DFT results

Calculations on Re_6/α-cristobalite SiO2(101) with 4.9 single Si–OH groups per nm² (most stable structure located, not reacted with the substrate) with HSE06+D3(BJ)//r2SCAN+rVV10 (remark: the same calculation in r2SCAN+rVV10 missed its lab check; may include a change of the surface itself; rests on an intact structure that is metastable against reacting with the surface) yield an island binding energy per atom with respect to well-separated adatoms (> 0 if bound) of 3.53 eV, a mean adsorption energy per atom relative to free atoms (positive = exothermic) of 3.97 eV and a ΔE of fission into supported clusters of size 4 and 2 of 8.19 eV.